First-principles data

Within HSE06 fit to orders, Mn2VO3(PO4) (Cm, monoclinic) (transition: Curie) is found to have a Curie-Weiss temperature from HSE06 energy mapping of 31 K.
Within HSE06 fit to orders, PbMn2O6 (P-31m) (transition: either) is found to have a Curie-Weiss temperature from HSE06 energy mapping of 60 K.